Calculated properties

formula  space group  case  method  remark  result
ScGe2SbSe5  P3m1  -  LDA  -  hole conductivity effective mass (directional harmonic mean) 0.689 m_e
Pb₂BiTaO₆  No. 148  -1% [112̄0] uniaxial strain  PBE  doubtful  hole conductivity effective mass (directional harmonic mean) 0.496 m_e
HfSSe  -  2D sheet  PBE  -  hole conductivity effective mass (directional harmonic mean) 0.189 m_e; mean in-plane stiffness (2D Young's modulus) 72.56 N/m
Cd₅Zn₂SSe₆  No. 160  -  PBE  -  hole conductivity effective mass (directional harmonic mean) 0.259 m_e
SiGeP2O  P21  +1.5% biaxial strain in the (010) plane, other dimensions held  r2SCAN  -  hole conductivity effective mass (directional harmonic mean) 0.857 m_e; ΔE vs. the undeformed cell 2.918 meV per atom; ⟨σ∥⟩ (tension positive) 1.731 GPa
W₂Se₃Te  No. 44  -2.4% equibiaxial strain in (010)  PBE+D3(BJ)  -  hole conductivity effective mass (directional harmonic mean) 1.049 m_e; ΔE vs. the undeformed cell 16.99 meV per atom; ⟨σ∥⟩ (tension positive) -5.559 GPa
Cu2ScGaO4  P-3m1  -  WC  doubtful  hole conductivity effective mass (directional harmonic mean) 1.215 m_e
gallium selenide  -  2D sheet  PBE  doubtful  hole conductivity effective mass (directional harmonic mean) 2.551 m_e
lead diselenite  No. 14  -0.5% [010] uniaxial strain  r2SCAN  -  hole conductivity effective mass (directional harmonic mean) 1.526 m_e; ΔE vs. the undeformed cell 0.153 meV per atom; uniaxial normal stress (compression negative) -0.368 GPa
GaAlS3  Cm  -  PBEsol  doubtful  hole conductivity effective mass (directional harmonic mean) 1.057 m_e
Mg₄ZnO₅  No. 166  -1.5% equibiaxial strain in (101̄0)  PBE  -  hole conductivity effective mass (directional harmonic mean) 1.294 m_e; ΔE vs. the undeformed cell 4.767 meV per atom; ⟨σ∥⟩ (tension positive) -5.381 GPa
SrBiCuS₃  No. 63  -  PBE+D3(BJ)  doubtful  hole conductivity effective mass (directional harmonic mean) 3.272 m_e
B₅NP₄  No. 8  -2% [010] uniaxial strain  GFN1-xTB (tight binding)  -  hole conductivity effective mass (directional harmonic mean) 0.289 m_e; ΔE vs. the undeformed cell 4.705 meV per atom; uniaxial normal stress (compression negative) -7.296 GPa
α-silicon nitride  -  -  RPBE  -  hole conductivity effective mass (directional harmonic mean) 1.387 m_e
Cd₃HgS₃Se  No. 6  +3% [001] uniaxial strain  PBEsol  doubtful: the gap is so narrow that the bands may be inverted  hole conductivity effective mass (directional harmonic mean) 0.123 m_e
HfZr₃Se₈  No. 38  -  PBEsol  doubtful: the gap is so narrow that the bands may be inverted  hole conductivity effective mass (directional harmonic mean) 0.242 m_e